{"formula": "gaseous Mo(EtCp)2", "case": "name: bis(ethylcyclopentadienyl)molybdenum", "xc": "ωB97X-D3(BJ)", "Mo Hirshfeld charge [e]": 0.36, "Hirshfeld charge on each ethylcyclopentadienyl ligand [e]": -0.18, "net Hirshfeld spin population at the Mo site": 1.64, "Hirshfeld spin population on each ethylcyclopentadienyl ligand": 0.18}
{"formula": "gaseous Mo(O2CH)3", "case": "name: tris(formato)molybdenum", "xc": "ωB97X-D3(BJ)", "Mo Hirshfeld charge [e]": 0.71, "Hirshfeld charge on each formato ligand [e]": -0.24, "net Hirshfeld spin population at the Mo site": 2.62, "Hirshfeld spin population on each formato ligand": 0.13}
{"formula": "gaseous MoO2Cl2(OMe2)⁺", "case": "doublet, in loosely held pieces, cation of: dichloro(dimethyl ether)dioxomolybdenum", "xc": "ωB97X-D3(BJ)", "Mo Hirshfeld charge [e]": 0.90, "charge on each chlorine atom by Hirshfeld partitioning [e]": -0.07, "net Hirshfeld spin population at the Mo site": -0.01, "Hirshfeld spin population per Cl atom": 0.00}
{"formula": "gaseous MoO(OMe)2⁻", "case": "doublet, anion of: dimethoxooxomolybdenum", "xc": "ωB97X-D3(BJ)", "Mo Hirshfeld charge [e]": 0.32, "partial charge (Hirshfeld) of the lone O on central Mo [e]": -0.50, "partial charge on each coordinated methoxy group in the Hirshfeld scheme [e]": -0.41, "net Hirshfeld spin population at the Mo site": 0.91, "Hirshfeld ρs of the terminal O at the central Mo": -0.02, "integrated Hirshfeld spin density on each methoxo ligand": 0.05}
{"formula": "gaseous Mo(NMe2)2", "case": "name: bis(dimethylamido)molybdenum", "xc": "ωB97X-D3(BJ)", "Mo Hirshfeld charge [e]": 0.39, "Hirshfeld charge per dimethylamido ligand [e]": -0.19, "net Hirshfeld spin population at the Mo site": 3.75, "Hirshfeld spin population on each NMe2 ligand": 0.12}
{"formula": "gaseous Mo(EtCp)2H", "case": "name: bis(ethylcyclopentadienyl)hydridomolybdenum", "xc": "ωB97X-D3(BJ)", "Mo Hirshfeld charge [e]": 0.36, "Hirshfeld charge on each ethylcyclopentadienyl ligand [e]": -0.12, "partial charge (Hirshfeld) of the lone H on central Mo [e]": -0.12, "net Hirshfeld spin population at the Mo site": 0.85, "Hirshfeld spin population on each ethylcyclopentadienyl ligand": 0.08, "Hirshfeld ρs of the terminal H at the central Mo": 0.00}
{"formula": "gaseous MoBr5⁻", "case": "triplet, anion of: molybdenum pentabromide", "xc": "ωB97X-D3(BJ)", "Mo Hirshfeld charge [e]": 0.41, "lowest Br Hirshfeld atomic charge [e]": -0.38, "most positive bromine Hirshfeld atomic charge [e]": -0.22, "net Hirshfeld spin population at the Mo site": 1.67, "minimum stockholder (Hirshfeld) spin population at an individual Br atom": 0.04, "maximum Hirshfeld net spin (α − β) at any one bromine centre": 0.11}
{"formula": "gaseous MoCl2Br3", "case": "name: tribromodichloromolybdenum", "xc": "ωB97X-D3(BJ)", "Mo Hirshfeld charge [e]": 0.57, "lowest Cl Hirshfeld atomic charge [e]": -0.17, "most positive chlorine Hirshfeld atomic charge [e]": -0.03, "lowest Br Hirshfeld atomic charge [e]": -0.14, "most positive bromine Hirshfeld atomic charge [e]": -0.12, "net Hirshfeld spin population at the Mo site": 0.83}
{"formula": "gaseous Mo(NtBu)2Br2⁺", "case": "doublet, cation of: dibromobis(tert-butylimido)molybdenum", "xc": "ωB97X-D3(BJ)", "Mo Hirshfeld charge [e]": 0.72, "Hirshfeld charge on each tert-butylimido ligand [e]": 0.21, "charge on each bromine atom by Hirshfeld partitioning [e]": -0.07, "net Hirshfeld spin population at the Mo site": -0.24, "Hirshfeld spin population on each tert-butylimido ligand": 0.62, "Hirshfeld spin population per Br atom": 0.00}
{"formula": "gaseous MoCpBr", "case": "name: bromo(cyclopentadienyl)molybdenum", "xc": "ωB97X-D3(BJ)", "Mo Hirshfeld charge [e]": 0.42, "Hirshfeld charge on the Cp ligand [e]": -0.15, "Br Hirshfeld charge [e]": -0.27, "net Hirshfeld spin population at the Mo site": 1.75, "Hirshfeld spin on Cp": 0.21, "net Hirshfeld spin population at the Br site": 0.04}
{"formula": "gaseous MoCl5(NCO)⁻", "case": "doublet, anion of: pentachloro(isocyanato)molybdenum", "xc": "ωB97X-D3(BJ)", "Mo Hirshfeld charge [e]": 0.68, "lowest Cl Hirshfeld atomic charge [e]": -0.28, "most positive chlorine Hirshfeld atomic charge [e]": -0.23, "Hirshfeld charge on the isocyanato ligand [e]": -0.33, "net Hirshfeld spin population at the Mo site": 0.80, "minimum stockholder (Hirshfeld) spin population at an individual Cl atom": -0.01}
{"formula": "gaseous MoO(OH)2⁻", "case": "doublet, anion of: dihydroxooxomolybdenum", "xc": "ωB97X-D3(BJ)", "Mo Hirshfeld charge [e]": 0.23, "partial charge (Hirshfeld) of the lone O on central Mo [e]": -0.50, "sum of the O and H Hirshfeld charges in each hydroxo ligand [e]": -0.37, "net Hirshfeld spin population at the Mo site": 0.95, "Hirshfeld ρs of the terminal O at the central Mo": -0.03, "spin population of each hydroxido ligand (Hirshfeld)": 0.04}
{"formula": "gaseous MoCl4(NCMe)", "case": "name: (acetonitrile)tetrachloromolybdenum", "xc": "ωB97X-D3(BJ)", "Mo Hirshfeld charge [e]": 0.58, "lowest Cl Hirshfeld atomic charge [e]": -0.25, "most positive chlorine Hirshfeld atomic charge [e]": -0.18, "Hirshfeld charge on the acetonitrile ligand [e]": 0.22, "net Hirshfeld spin population at the Mo site": 1.56, "minimum stockholder (Hirshfeld) spin population at an individual Cl atom": 0.08}
{"formula": "gaseous Mo(NtBu)2Me", "case": "name: bis(tert-butylimido)(methyl)molybdenum", "xc": "ωB97X-D3(BJ)", "Mo Hirshfeld charge [e]": 0.63, "Hirshfeld charge on each tert-butylimido ligand [e]": -0.22, "sum of Hirshfeld atomic charges over the CH3 ligand [e]": -0.19, "net Hirshfeld spin population at the Mo site": 0.96, "Hirshfeld spin population on each tert-butylimido ligand": 0.01, "Hirshfeld spin population on CH₃": 0.02}
{"formula": "gaseous MoCl3(OEt)⁺", "case": "doublet, cation of: trichloro(ethoxo)molybdenum", "xc": "ωB97X-D3(BJ)", "Mo Hirshfeld charge [e]": 0.85, "lowest Cl Hirshfeld atomic charge [e]": -0.01, "most positive chlorine Hirshfeld atomic charge [e]": 0.02, "ethoxide ligand charge (Hirshfeld) [e]": 0.16, "net Hirshfeld spin population at the Mo site": 0.73, "minimum stockholder (Hirshfeld) spin population at an individual Cl atom": 0.03}
{"formula": "gaseous MoCp(allyl)(CO)2", "case": "name: (allyl)dicarbonyl(cyclopentadienyl)molybdenum", "xc": "ωB97X-D3(BJ)", "Mo Hirshfeld charge [e]": 0.38, "Hirshfeld charge on the Cp ligand [e]": -0.02, "Hirshfeld charge of the allyl group [e]": -0.10, "Hirshfeld charge per carbonyl ligand [e]": -0.13}
{"formula": "gaseous MoF⁻", "case": "quintet, anion of: molybdenum monofluoride", "xc": "ωB97X-D3(BJ)", "remark": "a ground state's spin is unsure", "Mo Hirshfeld charge [e]": -0.59, "F Hirshfeld charge [e]": -0.41, "net Hirshfeld spin population at the Mo site": 3.90, "net Hirshfeld spin population at the F site": 0.10}
{"formula": "gaseous MoF2Cl4", "case": "name: tetrachlorodifluoromolybdenum", "xc": "ωB97X-D3(BJ)", "Mo Hirshfeld charge [e]": 0.85, "charge on each fluorine atom by Hirshfeld partitioning [e]": -0.19, "charge on each chlorine atom by Hirshfeld partitioning [e]": -0.12}
{"formula": "gaseous MoCp(allyl)(CO)", "case": "name: (allyl)(carbonyl)(cyclopentadienyl)molybdenum", "xc": "ωB97X-D3(BJ)", "remark": "a ground state's spin is unsure", "Mo Hirshfeld charge [e]": 0.43, "Hirshfeld charge on the Cp ligand [e]": -0.06, "Hirshfeld charge of the allyl group [e]": -0.24, "Hirshfeld charge of the carbonyl ligand [e]": -0.14}
{"formula": "gaseous MoO2(NEt2)⁻", "case": "singlet, anion of: (diethylamido)dioxomolybdenum", "xc": "ωB97X-D3(BJ)", "Mo Hirshfeld charge [e]": 0.37, "charge on each oxygen atom by Hirshfeld partitioning [e]": -0.51, "Hirshfeld charge on the NEt2 ligand [e]": -0.35}
{"formula": "gaseous Mo(CO)(PMe3)⁻", "case": "doublet, anion of: carbonyl(trimethylphosphine)molybdenum", "xc": "ωB97X-D3(BJ)", "remark": "a ground state's spin is unsure", "Mo Hirshfeld charge [e]": -0.41, "Hirshfeld charge of the carbonyl ligand [e]": -0.53, "Hirshfeld charge on the trimethylphosphine ligand [e]": -0.06, "net Hirshfeld spin population at the Mo site": 0.95, "spin population (Hirshfeld) of coordinated CO": -0.07, "trimethylphosphine ligand spin population (Hirshfeld analysis)": 0.12}
{"formula": "gaseous MoO2(Me-amd)⁻", "case": "singlet, anion of: (N,N'-dimethylacetamidinato)dioxomolybdenum", "xc": "ωB97X-D3(BJ)", "Mo Hirshfeld charge [e]": 0.48, "charge on each oxygen atom by Hirshfeld partitioning [e]": -0.54, "Hirshfeld charge on the N,N'-dimethylacetamidinato ligand [e]": -0.38}
{"formula": "gaseous MoCl5(OH)⁺", "case": "doublet, rearranged, cation of: pentachloro(hydroxo)molybdenum", "xc": "ωB97X-D3(BJ)", "Mo Hirshfeld charge [e]": 0.78, "lowest Cl Hirshfeld atomic charge [e]": -0.02, "most positive chlorine Hirshfeld atomic charge [e]": 0.13, "net Hirshfeld spin population at the Mo site": 0.75, "minimum stockholder (Hirshfeld) spin population at an individual Cl atom": 0.00, "maximum Hirshfeld net spin (α − β) at any one chlorine centre": 0.10}
{"formula": "gaseous Mo(NH2)4", "case": "name: tetraamidomolybdenum", "xc": "ωB97X-D3(BJ)", "Mo Hirshfeld charge [e]": 0.68, "Hirshfeld fragment charge of each amide (NH2) ligand [e]": -0.17}
{"formula": "gaseous MoCl3Br2", "case": "name: dibromotrichloromolybdenum", "xc": "ωB97X-D3(BJ)", "Mo Hirshfeld charge [e]": 0.60, "lowest Cl Hirshfeld atomic charge [e]": -0.18, "most positive chlorine Hirshfeld atomic charge [e]": -0.04, "charge on each bromine atom by Hirshfeld partitioning [e]": -0.10, "net Hirshfeld spin population at the Mo site": 0.82, "minimum stockholder (Hirshfeld) spin population at an individual Cl atom": -0.01}
{"formula": "gaseous Mo(NtBu)2Br", "case": "name: bromobis(tert-butylimido)molybdenum", "xc": "ωB97X-D3(BJ)", "Mo Hirshfeld charge [e]": 0.61, "Hirshfeld charge on each tert-butylimido ligand [e]": -0.17, "Br Hirshfeld charge [e]": -0.26, "net Hirshfeld spin population at the Mo site": 1.01, "Hirshfeld spin population on each tert-butylimido ligand": -0.01, "net Hirshfeld spin population at the Br site": 0.02}
{"formula": "gaseous MoCl4(PMe3)", "case": "name: tetrachloro(trimethylphosphine)molybdenum", "xc": "ωB97X-D3(BJ)", "Mo Hirshfeld charge [e]": 0.52, "lowest Cl Hirshfeld atomic charge [e]": -0.28, "most positive chlorine Hirshfeld atomic charge [e]": -0.17, "Hirshfeld charge on the trimethylphosphine ligand [e]": 0.28, "net Hirshfeld spin population at the Mo site": 1.56, "minimum stockholder (Hirshfeld) spin population at an individual Cl atom": 0.09}
{"formula": "gaseous MoCl5(NMe3)⁺", "case": "triplet, in loosely held pieces, cation of: pentachloro(trimethylamine)molybdenum", "xc": "ωB97X-D3(BJ)", "Mo Hirshfeld charge [e]": 0.65, "lowest Cl Hirshfeld atomic charge [e]": -0.17, "most positive chlorine Hirshfeld atomic charge [e]": 0.05, "net Hirshfeld spin population at the Mo site": 0.82, "minimum stockholder (Hirshfeld) spin population at an individual Cl atom": -0.01, "maximum Hirshfeld net spin (α − β) at any one chlorine centre": 0.06}
{"formula": "gaseous MoCp(allyl)⁻", "case": "doublet, anion of: (allyl)(cyclopentadienyl)molybdenum", "xc": "ωB97X-D3(BJ)", "remark": "a ground state's spin is unsure", "Mo Hirshfeld charge [e]": 0.28, "Hirshfeld charge on the Cp ligand [e]": -0.60, "Hirshfeld charge of the allyl group [e]": -0.68, "net Hirshfeld spin population at the Mo site": 0.83, "Hirshfeld spin on Cp": 0.15, "Hirshfeld spin population on the allyl ligand": 0.02}
{"formula": "gaseous Mo(NCMe)⁺", "case": "sextet, rearranged, cation of: (acetonitrile)molybdenum", "xc": "ωB97X-D3(BJ)", "Mo Hirshfeld charge [e]": 0.69, "net Hirshfeld spin population at the Mo site": 4.83}
{"formula": "gaseous MoO2MeCl⁺", "case": "doublet, rearranged, cation of: chloro(methyl)dioxomolybdenum", "xc": "ωB97X-D3(BJ)", "Mo Hirshfeld charge [e]": 1.08, "charge on each oxygen atom by Hirshfeld partitioning [e]": -0.20, "Cl Hirshfeld charge [e]": -0.01, "net Hirshfeld spin population at the Mo site": 0.93, "minimum stockholder (Hirshfeld) spin population at an individual O atom": 0.00, "maximum Hirshfeld net spin (α − β) at any one oxygen centre": 0.03}
{"formula": "gaseous MoMeCl5", "case": "name: pentachloro(methyl)molybdenum", "xc": "ωB97X-D3(BJ)", "Mo Hirshfeld charge [e]": 0.69, "sum of Hirshfeld atomic charges over the CH3 ligand [e]": -0.04, "lowest Cl Hirshfeld atomic charge [e]": -0.20, "most positive chlorine Hirshfeld atomic charge [e]": -0.09}